First-principles data

Task: estimate the HISS + transition-state theory with r2SCAN prefactors result for H interstitial in amorphous In-Ga-Zn-O (In:Ga:Zn = 1:3:2) (mean over samples) (remark: a learned potential made the glass; the activation energy is too high, to judge by measurements).
Answer: common logarithm of the defect's diffusion coefficient in cm² s⁻¹, charge state +1, 100 °C -19.8, common logarithm of the defect's diffusion coefficient in cm² s⁻¹, charge state +1, 200 °C -15.9, common logarithm of the defect's diffusion coefficient in cm² s⁻¹, charge state +1, 300 °C -13.3 and common logarithm of the defect's diffusion coefficient in cm² s⁻¹, charge state +1, 400 °C -11.5

Task: estimate the HSE06 (relaxed in HSE06) + transition-state theory with r2SCAN prefactors result for oxygen vacancy (V_O) in amorphous indium gallium oxide with In:Ga = 1:5 (180-atom supercell, sample 6) (remark: a learned potential made the glass; not checked against measurements; corrected for the glass's own relaxation).
Answer: common logarithm of the defect's diffusion coefficient in cm² s⁻¹, charge state +2, 100 °C -27.3, common logarithm of the defect's diffusion coefficient in cm² s⁻¹, charge state +2, 200 °C -21.7, common logarithm of the defect's diffusion coefficient in cm² s⁻¹, charge state +2, 300 °C -18.1 and common logarithm of the defect's diffusion coefficient in cm² s⁻¹, charge state +2, 400 °C -15.5

Task: estimate the HSE06 + transition-state theory with r2SCAN prefactors result for an O vacancy in amorphous In-Ga-Zn oxide (In:Ga:Zn = 5:1:6) (162-atom sample no. 6) (remark: a learned potential made the glass; not checked against measurements).
Answer: lg(D / cm² s⁻¹) at 100 °C, Fermi level at E_C, with trapping at charge 0 -13.3, lg(D / cm² s⁻¹) at 200 °C, Fermi level at E_C, with trapping at charge 0 -10.8, lg(D / cm² s⁻¹) at 300 °C, Fermi level at E_C, with trapping at charge 0 -9.2 and lg(D / cm² s⁻¹) at 400 °C, Fermi level at E_C, with trapping at charge 0 -8.2

Task: estimate the HISS + transition-state theory with r2SCAN prefactors result for V_O defect in amorphous InGaZnO4 generated with a cooling rate of 270 K/ps (168-atom supercell, sample 5) (remark: a learned potential made the glass; not checked against measurements; the highest saddle's energy is only estimated; corrected for the glass's own relaxation; a lower path may be missing).
Answer: lg(D / cm² s⁻¹) at 100 °C, Fermi level at E_C, with trapping at charge 0 -30.6, lg(D / cm² s⁻¹) at 200 °C, Fermi level at E_C, with trapping at charge 0 -24.3, lg(D / cm² s⁻¹) at 300 °C, Fermi level at E_C, with trapping at charge 0 -20.3 and lg(D / cm² s⁻¹) at 400 °C, Fermi level at E_C, with trapping at charge 0 -17.5

Q: What does HSE06 + transition-state theory with r2SCAN prefactors give for oxygen vacancy (V_O) in amorphous indium gallium oxide with In:Ga = 2:1 (180-atom supercell, sample 2) (remark: a learned potential made the glass; not checked against measurements; the highest saddle's energy is only estimated)?
A: The common logarithm of the defect's diffusion coefficient in cm² s⁻¹, charge state +2, 100 °C is -18.2, the common logarithm of the defect's diffusion coefficient in cm² s⁻¹, charge state +2, 200 °C is -14.6, the common logarithm of the defect's diffusion coefficient in cm² s⁻¹, charge state +2, 300 °C is -12.3 and the common logarithm of the defect's diffusion coefficient in cm² s⁻¹, charge state +2, 400 °C is -10.6.

Task: estimate the HSE06 + transition-state theory with r2SCAN prefactors result for an O vacancy in amorphous In-Ga-Zn oxide (In:Ga:Zn = 1:4:1) (174-atom sample no. 4) (remark: a learned potential made the glass; not checked against measurements).
Answer: lg(D / cm² s⁻¹) at 100 °C, Fermi level at E_C, with trapping at charge 0 -21.9, lg(D / cm² s⁻¹) at 200 °C, Fermi level at E_C, with trapping at charge 0 -17.3, lg(D / cm² s⁻¹) at 300 °C, Fermi level at E_C, with trapping at charge 0 -14.3 and lg(D / cm² s⁻¹) at 400 °C, Fermi level at E_C, with trapping at charge 0 -12.2

Q: What does HISS + transition-state theory with r2SCAN prefactors give for V_O in a-In-Ga-Zn-O (In:Ga:Zn = 10:1:1) (177-atom supercell, sample 7) (remark: a learned potential made the glass; not checked against measurements; the highest saddle's energy is only estimated; corrected for the glass's own relaxation)?
A: The lg(D / cm² s⁻¹) at 300 °C, Fermi level at E_C, with trapping at charge 0 is -13.2 and the lg(D / cm² s⁻¹) at 400 °C, Fermi level at E_C, with trapping at charge 0 is -11.6.

Q: What does HSE06 (relaxed in HSE06) + transition-state theory with r2SCAN prefactors give for interstitial H in amorphous Ga-Zn-O with an Ga/Zn atomic ratio of 2/1 (168-atom supercell, sample 6) (remark: a learned potential made the glass; the activation energy is too high, to judge by measurements; the highest saddle's energy is only estimated)?
A: The lg(D / cm² s⁻¹) at 100 °C, Fermi level at E_C, with trapping at charge -1 is -18.7, the lg(D / cm² s⁻¹) at 200 °C, Fermi level at E_C, with trapping at charge -1 is -15.0, the lg(D / cm² s⁻¹) at 300 °C, Fermi level at E_C, with trapping at charge -1 is -12.6 and the lg(D / cm² s⁻¹) at 400 °C, Fermi level at E_C, with trapping at charge -1 is -10.9.

Q: What does r2SCAN + transition-state theory give for H interstitial in amorphous In-Ga-Zn-O (In:Ga:Zn = 1:1:2) (162-atom supercell, sample 2) (remark: a learned potential made the glass; the activation energy is too high, to judge by measurements)?
A: The common logarithm of the defect's diffusion coefficient in cm² s⁻¹, charge state +1, 100 °C is -15.7, the common logarithm of the defect's diffusion coefficient in cm² s⁻¹, charge state +1, 200 °C is -13.0, the common logarithm of the defect's diffusion coefficient in cm² s⁻¹, charge state +1, 300 °C is -11.3 and the common logarithm of the defect's diffusion coefficient in cm² s⁻¹, charge state +1, 400 °C is -10.0.

Task: estimate the r2SCAN + transition-state theory result for interstitial H in amorphous In-Zn-O with an In/Zn atomic ratio of 1/2 (156-atom supercell, sample 3) (remark: a learned potential made the glass; the activation energy is too high, to judge by measurements).
Answer: common logarithm of the defect's diffusion coefficient in cm² s⁻¹, charge state +1, 100 °C -20.0, common logarithm of the defect's diffusion coefficient in cm² s⁻¹, charge state +1, 200 °C -15.9, common logarithm of the defect's diffusion coefficient in cm² s⁻¹, charge state +1, 300 °C -13.1 and common logarithm of the defect's diffusion coefficient in cm² s⁻¹, charge state +1, 400 °C -11.2

Task: estimate the HSE06 (relaxed in HSE06) + transition-state theory with r2SCAN prefactors result for interstitial H in amorphous In-Zn-O with an In/Zn atomic ratio of 1/3 (153-atom supercell, sample 1) (remark: a learned potential made the glass; the activation energy is too high, to judge by measurements).
Answer: common logarithm of the defect's diffusion coefficient in cm² s⁻¹, charge state +1, 100 °C -16.7, common logarithm of the defect's diffusion coefficient in cm² s⁻¹, charge state +1, 200 °C -13.4, common logarithm of the defect's diffusion coefficient in cm² s⁻¹, charge state +1, 300 °C -11.3 and common logarithm of the defect's diffusion coefficient in cm² s⁻¹, charge state +1, 400 °C -9.9

Q: What does HSE06 (relaxed in HSE06) + transition-state theory with r2SCAN prefactors give for interstitial H in amorphous In-Ga-Zn oxide (In:Ga:Zn = 3:1:1) (168-atom sample no. 4) (remark: a learned potential made the glass; the activation energy is too high, to judge by measurements)?
A: The common logarithm of the defect's diffusion coefficient in cm² s⁻¹, charge state +1, 100 °C is -16.8, the common logarithm of the defect's diffusion coefficient in cm² s⁻¹, charge state +1, 200 °C is -13.7, the common logarithm of the defect's diffusion coefficient in cm² s⁻¹, charge state +1, 300 °C is -11.7 and the common logarithm of the defect's diffusion coefficient in cm² s⁻¹, charge state +1, 400 °C is -10.3.

Q: What does HSE06 + transition-state theory with r2SCAN prefactors give for H interstitial in amorphous In-Ga-Zn-O (In:Ga:Zn = 4:2:3) (168-atom supercell, sample 5) (remark: a learned potential made the glass; the activation energy is too high, to judge by measurements; the highest saddle's energy is only estimated)?
A: The common logarithm of the defect's diffusion coefficient in cm² s⁻¹, charge state +1, 100 °C is -20.3, the common logarithm of the defect's diffusion coefficient in cm² s⁻¹, charge state +1, 200 °C is -16.0, the common logarithm of the defect's diffusion coefficient in cm² s⁻¹, charge state +1, 300 °C is -13.2 and the common logarithm of the defect's diffusion coefficient in cm² s⁻¹, charge state +1, 400 °C is -11.2.

Q: What does HSE06 (relaxed in HSE06) + transition-state theory with r2SCAN prefactors give for interstitial H in amorphous Ga-Zn-O with an Ga/Zn atomic ratio of 5/1 (174-atom supercell, sample 2) (remark: a learned potential made the glass; the activation energy is too high, to judge by measurements)?
A: The lg(D / cm² s⁻¹) at 100 °C, Fermi level at E_C, with trapping at charge -1 is -16.3, the lg(D / cm² s⁻¹) at 200 °C, Fermi level at E_C, with trapping at charge -1 is -13.2, the lg(D / cm² s⁻¹) at 300 °C, Fermi level at E_C, with trapping at charge -1 is -11.3 and the lg(D / cm² s⁻¹) at 400 °C, Fermi level at E_C, with trapping at charge -1 is -9.9.

Q: What does HSE06 + transition-state theory with r2SCAN prefactors give for interstitial H in amorphous In-Ga-Zn oxide (In:Ga:Zn = 4:1:1) (174-atom sample no. 4) (remark: a learned potential made the glass; the activation energy is too high, to judge by measurements)?
A: The common logarithm of the defect's diffusion coefficient in cm² s⁻¹, charge state +1, 100 °C is -19.6, the common logarithm of the defect's diffusion coefficient in cm² s⁻¹, charge state +1, 200 °C is -15.6, the common logarithm of the defect's diffusion coefficient in cm² s⁻¹, charge state +1, 300 °C is -13.0 and the common logarithm of the defect's diffusion coefficient in cm² s⁻¹, charge state +1, 400 °C is -11.2.

Q: What does r2SCAN + transition-state theory give for oxygen vacancy (V_O) in amorphous indium gallium oxide with In:Ga = 3:1 (180-atom supercell, sample 1) (remark: a learned potential made the glass; not checked against measurements)?
A: The common logarithm of the defect's diffusion coefficient in cm² s⁻¹, charge state +2, 100 °C is -19.5, the common logarithm of the defect's diffusion coefficient in cm² s⁻¹, charge state +2, 200 °C is -15.5, the common logarithm of the defect's diffusion coefficient in cm² s⁻¹, charge state +2, 300 °C is -13.0 and the common logarithm of the defect's diffusion coefficient in cm² s⁻¹, charge state +2, 400 °C is -11.2.

Q: What does r2SCAN + transition-state theory give for an O vacancy in amorphous In-Ga-Zn oxide (In:Ga:Zn = 2:1:1) (171-atom sample no. 3) (remark: a learned potential made the glass; not checked against measurements)?
A: The lg(D / cm² s⁻¹) at 100 °C, Fermi level at E_C, with trapping at charge 0 is -18.1, the lg(D / cm² s⁻¹) at 200 °C, Fermi level at E_C, with trapping at charge 0 is -14.3, the lg(D / cm² s⁻¹) at 300 °C, Fermi level at E_C, with trapping at charge 0 is -11.8 and the lg(D / cm² s⁻¹) at 400 °C, Fermi level at E_C, with trapping at charge 0 is -10.0.